Calculated properties

RuGa2Al6 [P-62m] | GGA-PBEsol | density of states within about 0.2 eV of the Fermi level: 0.278 states/eV per atom | shear modulus (Hill average): 52.42 GPa | Young's modulus (Hill average): 133.5 GPa | elastic constant C11: 194.4 GPa | elastic constant C12: 74.90 GPa | elastic constant C13: 59.12 GPa
MnCo7 [Fm-3m], at 6 GPa | GGA-PBEsol | density of states within about 0.2 eV of the Fermi level: 1.448 states/eV per atom | spin polarisation near the Fermi level: -13.45 % | largest spin moment on one atom: 1.701 μB
VCoGe [No. 107] | LDA | density of states within about 0.2 eV of the Fermi level: 0.710 states/eV per atom | mean Fermi velocity: 1.938 10⁵ m/s
Ag$_4$Cu$_3$Al [No. 139] | OFR2 | density of states within about 0.2 eV of the Fermi level: 0.296 states/eV per atom